rhombohedral H₄Pr₂Se (R-3m) was studied in DFT (r2SCAN), where its magnetic moment equals 0.57 μB per atom.

Within DFT (LDA), rhombohedral AlGa₃PSb₃ (R3m) (+0.5% biaxial strain in the (0001) plane) is found to have a D(E) averaged from about 0.2 eV below to about 0.2 eV above EF of 0.046 states/eV per atom.